GaP [F-43m], interstitial Li at the P core of the 90° Shockley partial, Burgers vector 1/6⟨112⟩, line along ⟨110⟩, glide plane (111), core structure: glide set, with the double-period reconstruction, one defect per 15.4 Å of line | r2SCAN | nearest-neighbour distance of Li in the bulk, charge state +1 2.39 Å | net charge on the lithium atom from Löwdin population analysis, for the bulk defect with total charge +1 0.77 e
Ge [Fd-3m, no. 227], interstitial Li at the perfect screw dislocation, Burgers vector 1/2⟨110⟩, line along ⟨110⟩, core structure: glide set, reconstructed with a double period, one defect per 16.1 Å of line | r2SCAN | nearest-neighbor distance of Li at the dislocation core, charge state +1 2.78 Å | Löwdin charge on Li at the dislocation core in charge state +1 0.75 e | distance r from the core center, most stable site, charge state +1 1.5 Å | ΔV/V (Voronoi) of its most favorable site in the clean core (q = +1) 5.4 %
GaN [P63mc], interstitial Li at the perfect basal screw dislocation, Burgers vector 1/3⟨11-20⟩, line along ⟨11-20⟩, core structure: shuffle set, in the middle of a six-membered ring, one defect per 12.7 Å of line | r2SCAN | nearest-neighbour distance of Li in the bulk, charge state +1 1.94 Å | net charge on the lithium atom from Löwdin population analysis, for the bulk defect with total charge +1 0.83 e
AlN [P6_3mc, no. 186], interstitial Li at the threading screw (c-type) dislocation, Burgers vector b = [0001], ξ ∥ [0001], most stable core structure found, defect spacing of 10.0 Å along the dislocation line | r2SCAN | nearest-neighbor distance of Li at the dislocation core, charge state +1 1.88 Å | Löwdin charge on Li at the dislocation core in charge state +1 0.80 e | distance r from the core center, most stable site, charge state +1 3.3 Å | ΔV/V (Voronoi) of its most favorable site in the clean core (q = +1) 5.6 %